When NiZrGe(001) (P4/nmm) (12.8 Å film) is calculated with rev-vdW-DF2 (remark: doubtful: it includes the strain energy of another functional's geometry), the γ_surf is 1.69 J/m². When Pt2CoW(100) (I4/mmm) (7.5 Å film) is calculated with EAM (force field), the γ_surf is 2.32 J/m². When Al3Co2Nb(110) (P4/mmm) (4.0 Å film) is calculated with DFT-PBEsol, the γ_surf is 2.24 J/m². When GaO(001) (P4_12_12) (9.0 Å film) is calculated with WC (remark: doubtful: it includes the strain energy of another functional's geometry), the γ_surf is 1.66 J/m². When GaRb4I5(100) (I4) (22.5 Å film) is calculated with DFT-PBEsol, the γ_surf is 0.11 J/m². When the (0001) surface of MgPd4Sn2 (R-3m) (14.5 Å film) is calculated with DFT-PBEsol, the γ_surf is 0.78 J/m². We ran HISS on AgNi2Co3(11-20) (P-6m2) (6.4 Å film) (remark: doubtful: it includes the strain energy of another functional's geometry) and found that its γ_surf is 0.93 J/m². We ran r2SCAN+SOC on the (110) surface of Nb5Ru3 (P4/mmm) (9.0 Å film) (remark: doubtful: it includes the strain energy of another functional's geometry) and found that its γ_surf is 2.26 J/m². When the (001) surface of Ag2SeO4 (Fddd) (6.3 Å film) is calculated with DFT-r2SCAN, the γ_surf is 0.36 J/m². We ran DFT-r2SCAN on ZnCaAs(110) (C2/m) (11.6 Å film) and found that its γ_surf is 1.05 J/m². We ran DFT-PBEsol on the (001) surface of Li2O (Pnma) (8.7 Å film) and found that its γ_surf is 0.66 J/m². We ran DFT-r2SCAN on the (010) surface of Sc2Se3 (P21/m) (13.3 Å film) and found that its γ_surf is 0.74 J/m². When SnPt5(100) (C2/m) (4.2 Å film) is calculated with MACE-MPA-0 (machine-learned potential), the γ_surf is 1.76 J/m². We ran vdW-DF2 on SnPdAg2F8(110) (P-1) (11.2 Å film) (remark: doubtful: it includes the strain energy of another functional's geometry) and found that its γ_surf is 0.15 J/m². We ran DFT-r2SCAN on Zn2MgSrGe2(11-20) (P-3m1) (8.6 Å film) and found that its γ_surf is 0.67 J/m². When the (110) surface of TaMoN (P4/nmm) (8.7 Å film) is calculated with DFT-HSE06 (remark: doubtful: it includes the strain energy of another functional's geometry), the γ_surf is 2.64 J/m².